Simulation summary

crystal; space group; system; theory; result; experimental value
AlB₃P₄; P-43m; -; WC; calculated band gap 0.8 eV; -
α-Sn; Fd-3m; at 1.5 GPa; DFT (r2SCAN); "lattice constant a 6.496 Å; density 5.753 g/cm³; mean distance to the nearest neighbour 2.813 Å; shortest distance from Sn to its first shell of neighbours 2.813 Å; longest distance from Sn to its first shell of neighbours 2.813 Å; change in volume -3.176 %"; "Sn (alpha, Fd-3m) at ambient pressure: a = 6.489 Å; Sn (α, Fd-3m) at ambient pressure: density = 5.76 g/cm³ (293 K)"
half-Heusler LiZnAs; F-43m; -; PET-OMat-S (machine-learned potential); energy of formation -0.5 eV/atom; -
TiAl3-type NbGa₃; -; lattice fixed to that of NbAl₃; DFT (r2SCAN); calculated band gap 0.0 eV; -